With DFT-r2SCAN, we obtain for an interstitial helium atom in trinickel aluminide (Ni₃Al) [Pm3̄m] (most stable site, He next to 6 Ni, He taken from He gas) (remark: not checked against measurements; run without spin, though r2SCAN would give the crystal moments) an E_sol (no ZPE) of 4.32 eV and a ZPE-corrected solution energy of 4.38 eV.

Calculations on an extra Fe atom in organosilicate glass (SiCOH), CH₂ bridge fraction 25% (charge +2, Fermi level at mid-gap, mean over cells' lowest sites) with HSE06 on r2SCAN geometries (remark: not checked against measurements; the glass is a bond-switching model) yield a solution energy referenced to the isolated Fe atom of 0.07 eV.

Calculations on molybdenum-site ruthenium in AlMo₃ [Pm3̄n] (rich limits set by the pure elements or spontaneous vacancies, ignoring other compounds) with RPBE on r2SCAN geometries (remark: not checked against measurements) yield a defect formation energy of dissolved Ru, Mo-rich chemical potentials, bulk Ru reference of 0.13 eV and a defect formation energy of dissolved Ru, Al-rich chemical potentials, bulk Ru reference of -0.17 eV.

With PBEsol on r2SCAN geometries, we obtain for K on Os's site in OsAl [Pm-3m] (rich limits set by the pure elements or spontaneous vacancies, ignoring other compounds) (remark: not checked against measurements) a defect formation energy of dissolved K, Os-rich chemical potentials, bulk K reference of 5.20 eV and a defect formation energy of dissolved K, Al-rich chemical potentials, bulk K reference of 4.49 eV.

Calculations on V on Au's site in AuAl2 [Fm-3m] with DFT-r2SCAN (remark: not checked against measurements) yield a dissolution energy of V with elemental bulk V and Au as reference states of 3.30 eV.

With DFT-r2SCAN, we obtain for aluminum-site cobalt in platinum dialuminide (PtAl₂) [Fm3̄m] (rich limits set by the pure elements or spontaneous vacancies, ignoring other compounds) (remark: not checked against measurements) a defect formation energy of dissolved Co, Pt-rich chemical potentials, bulk Co reference of 0.38 eV and a defect formation energy of dissolved Co, Al-rich chemical potentials, bulk Co reference of 1.83 eV.

Calculations on Zn on Rh's site in RhAl [Pm-3m] with PBEsol on r2SCAN geometries (remark: not checked against measurements) yield a dissolution energy of Zn with elemental bulk Zn and Rh as reference states of 2.67 eV.

With optB86b-vdW on r2SCAN geometries, we obtain for aluminum-site germanium in Al₃Ni₂ [P3̄m1] (the lowest of the inequivalent sites, rich limits set by the pure elements or spontaneous vacancies, ignoring other compounds) (remark: not checked against measurements) a defect formation energy of dissolved Ge, Ni-rich chemical potentials, bulk Ge reference of -0.60 eV and a defect formation energy of dissolved Ge, Al-rich chemical potentials, bulk Ge reference of 0.43 eV.